Simulation summary

| Formula | Space group | Case | Theory | Remark | Result | experiment |
|---|---|---|---|---|---|---|
| Ni2SiSe4 | Fd-3m | - | optPBE-vdW | - | formation energy from the elements -0.2 eV per atom | - |
| Ta10Si6C | P-31m | - | DFT-PBEsol | - | DOS within ~0.4 eV of E_F 0.418 states/eV per atom | - |
| Cu2CoAl4 | P4/mmm | - | DFT-HSE06 | - | elastic modulus C33 204.3 GPa; elastic modulus C44 90.22 GPa; Poisson's ratio ν_H in the Hill approximation 0.276; v_L (polycrystal) 6.539 km/s; speed of sound (shear waves, polycrystal) 3.640 km/s; Debye characteristic temperature from elastic data 504.8 K | - |
| NbMoCo | I4mm | - | RPA@r²SCAN | doubtful: it includes the strain energy of another functional's geometry | formation energy from the elements 0.1 eV per atom | - |
| Zr2IrRh3 | R-3m | - | DFT-PBEsol | - | DOS within ~0.2 eV of E_F 1.029 states/eV per atom | - |
| MgCdHgSe3 | C2221 | - | DFT-PBEsol | - | effective mass of electrons 0.06 m₀ | - |
| AgIn2H7 | R-3m | - | vdW-DF-cx | - | calculated band-gap energy 0.0 eV | - |
| Ir3Fe3Pd | Cmcm | - | MACE-MPA-0 (machine-learned potential) | without LO-TO splitting | highest-frequency Γ mode without LO–TO splitting 224 cm^-1 | - |
| Al3B5Sb5As3 | P3m1 | - | PET-OMAD-S (machine-learned potential) | - | lowest zone-center optical phonon frequency (negative if imaginary) 28.18 cm^-1 | - |
| InAl6P7 | R3m | - | GFN1-xTB (tight binding) | - | mean atomic volume 22 Å³/atom | - |
| CdAuF5 | P-1 | lattice parameters set to CaAuF5 values | DFT-r2SCAN | - | calculated band-gap energy 2.5 eV | - |
| CaAuAg3 | I4mm | - | LAK | - | DOS within ~0.2 eV of E_F 0.369 states/eV per atom | - |
| Ba3Tl2O6 | I4/mmm | - | SevenNet-0 (machine-learned potential) | - | mean atomic volume 19 Å³/atom | - |
| Ca6HfS8 | Fm-3m | +3% uniaxial strain along [111], other dimensions held | SOGGA11-X | - | calculated lowest direct band-gap energy E_dir 5.116 eV | - |
| Mg2Zn3S5 | Imm2 | - | GW (G₀W₀@r²SCAN) | - | calculated lowest direct band-gap energy E_dir 4.029 eV | - |
| LiAg2SbSe4 | P-42m | - | DFT-PBEsol | - | elastic modulus C13 4.58 GPa; elastic modulus C33 18.10 GPa; elastic modulus C44 3.19 GPa; Poisson's ratio ν_H in the Hill approximation 0.319; v_L (polycrystal) 1.917 km/s; speed of sound (shear waves, polycrystal) 0.989 km/s | - |
| In3ScO6 | R-3 | - | DFT-r2SCAN | - | Debye characteristic temperature from elastic data 457.0 K | - |
| Mg2SnSiN4 | Aem2 | - | DFT-r2SCAN | doubtful | hole effective mass (harmonic mean over directions) 1.014 m₀ | - |
| Hf2TaS5Te | P3m1 | +1.6% biaxial strain in the (0001) plane, other dimensions held | rVV10 | - | DOS within ~0.2 eV of E_F 0.415 states/eV per atom; average in-plane stress (tensile positive) 2.284 GPa | - |
| Cu3AsS4 | P-43m | - | MACE-MPA-0 (machine-learned potential) | - | formation energy from the elements -0.2 eV per atom | Cu3AsS4 (enargite, Pmn21): formation enthalpy -0.2319 eV/atom (298.15 K) |
| Hf6Ga2C | P4/mmm | - | AM05 | - | DOS within ~0.2 eV of E_F 0.756 states/eV per atom | - |
| PdSn3 | Pmmn | +1% (001) biaxial strain | DFT-r2SCAN | - | unit-cell edge length a 3.560 Å; unit-cell edge length b 6.073 Å; lattice constant c 8.732 Å; density ρ 8.138 g/cm³; average nearest-neighbor distance ⟨d_NN⟩ 2.781 Å; shortest Pd nearest-neighbour distance 2.756 Å | - |
| LuScGa2O6 | P-3 | - | MACE-MPA-0 (machine-learned potential) | - | lowest zone-center optical phonon frequency (negative if imaginary) -61.67 cm^-1 | - |
| Pt6In8Si | R-3 | - | DFT-PBEsol | - | DOS within ~0.4 eV of E_F 0.256 states/eV per atom | - |